DFT results

compound & functional & remark & nearest surface Pt distance from adsorbate Si [Å] & shortest bond from adsorbate Si to surface Si [Å] & nearest surface Si distance from adsorbate C [Å] & length of the I–Si bond in the adsorbed state [Å] & length of the Si–C bond in the adsorbed state [Å] & longest carbon-carbon bond length in the adsorbate [Å] \\
\hline
cyclo[CH(SiI)CHCHCHCH] on the Si termination of PtSi(011) (axis setting b < a < c) & rev-vdW-DF2 & some starts fell apart, so it may be short-lived & 2.46 & 2.46 & 1.95 & 2.53 & 1.99 & 1.57 \\